Calculated properties

Within r2SCAN+rVV10, Zr7W6O30 (space group P3) is found to have a DOS within ~0.4 eV of EF of 0.197 states/eV per atom.
Within TM, W2Sn3Se10 (space group C2/m) is found to have a DOS within ~0.4 eV of EF of 0.448 states/eV per atom.
Within r2SCAN meta-GGA, Mn4P3 (space group C2/m) (pressurized to 3 GPa) is found to have a DOS within ~0.4 eV of EF of 0.481 states/eV per atom, a DOS spin polarization near EF of -21.00 % and a largest atomic spin magnetic moment of 3.141 μ_B.
Within AM05, Sn2Si4C3Ge3 (space group Pmm2) (ε_biax = +2% in the (010) plane, all other strains zero) is found to have a DOS within ~0.4 eV of EF of 0.041 states/eV per atom.
Within r2SCAN meta-GGA, HfRuGe (space group Pnma) (biaxially strained by -0.5% in the (100) plane) is found to have a DOS within ~0.4 eV of EF of 0.355 states/eV per atom, a strain energy Es of 1.088 meV per atom and a ⟨σ∥⟩ (tension positive) of -2.005 GPa.
Within N12, Y3Sc2SiTe5 (space group C2/m) is found to have a DOS within ~0.4 eV of EF of 0.319 states/eV per atom.
Within rev-vdW-DF2, AlGa5N5As (space group P3m1) is found to have a DOS within ~0.4 eV of EF of 0.132 states/eV per atom.
Within optB86b-vdW, VIrGe (space group P-42m) is found to have a DOS within ~0.4 eV of EF of 0.457 states/eV per atom.
Within DFT (PBEsol), Nb3Si5C8 (space group P3m1) (pressurized to 6 GPa) is found to have a DOS within ~0.4 eV of EF of 0.350 states/eV per atom.
Within DFT (PBEsol), CoNi4Si10 (space group C2/m) (-3% uniaxial strain along [001], other dimensions held) is found to have a DOS within ~0.4 eV of EF of 0.226 states/eV per atom, a strain energy Es of 11.95 meV per atom and a σ (uniaxial, tension positive) of -10.12 GPa.
Al5GaAs5Se (space group P1) (at the lattice parameters of ScAl5As5Se) was studied in r2SCAN+SOC, where its DOS within ~0.4 eV of EF equals 0.293 states/eV per atom.
Ta4BC (space group P4/mbm) was studied in vdW-DF2, where its DOS within ~0.4 eV of EF equals 0.457 states/eV per atom.
Within r2SCAN meta-GGA, In2Al4N5As (space group P3m1) (at the lattice parameters of Ga2Al4N5As) is found to have a DOS within ~0.4 eV of EF of 0.078 states/eV per atom.
Within r2SCAN meta-GGA, W2Pt2AlCu (space group P2_1/m) is found to have a DOS within ~0.4 eV of EF of 0.502 states/eV per atom.
Cr3Te2Se2 (space group C2/m) (no spin) was studied in HSE06 hybrid DFT, where its DOS within ~0.4 eV of EF equals 0.471 states/eV per atom.
CoIn3 (space group P42/mnm) was studied in optPBE-vdW (remark: doubtful: the average over energy may be far from the value at the Fermi level itself, and can even change the other way), where its DOS within ~0.4 eV of EF equals 0.458 states/eV per atom.
indium antimonide (InSb) (space group Pmna) (-1.5% strain applied along the [001] axis) was studied in r2SCAN meta-GGA, where its DOS within ~0.4 eV of EF equals 0.497 states/eV per atom and its σ (uniaxial, tension positive) equals -0.970 GPa.
Within r2SCAN meta-GGA, Co4SiGe (space group Pmc21) (on the lattice of Ru4SiGe) is found to have a DOS within ~0.4 eV of EF of 0.642 states/eV per atom, a DOS spin polarization near EF of -44.94 % and a largest atomic spin magnetic moment of 1.670 μ_B.
Au3AgIn3Bi2 (space group C2221) (on the lattice of Au3AgIn3Sb2) was studied in r2SCAN+SOC, where its DOS within ~0.4 eV of EF equals 0.327 states/eV per atom.
UPd2Sn2 (space group I4/mmm) was studied in DFT-LDA, where its DOS within ~0.4 eV of EF equals 1.889 states/eV per atom and its largest atomic spin magnetic moment equals 2.351 μ_B.
Sc3CoAg2 (space group Cmmm) was studied in DFT (PBEsol), where its DOS within ~0.4 eV of EF equals 0.783 states/eV per atom.
Within DFT (PBEsol), SnTe2 (space group Fd-3m) is found to have a DOS within ~0.4 eV of EF of 0.678 states/eV per atom.
TiIr2 (space group Pnma) was studied in HSE06 hybrid DFT, where its DOS within ~0.4 eV of EF equals 0.438 states/eV per atom, its isotropic shear modulus μ (Hill approximation) equals 155.6 GPa, its Hill-averaged Young's modulus equals 397.4 GPa, its relative total energy (Cmmm phase taken as zero) equals 53.53 meV per atom, its Poisson's ratio (Voigt–Reuss–Hill average) equals 0.277 and its longitudinal sound speed in the polycrystalline material equals 5.503 km/s.
Rh4Pt6Ni2CuAu3 (space group P1) was studied in DFT (PBEsol), where its DOS within ~0.4 eV of EF equals 1.332 states/eV per atom, its DOS spin polarization near EF equals -5.44 % and its largest atomic spin magnetic moment equals 0.536 μ_B.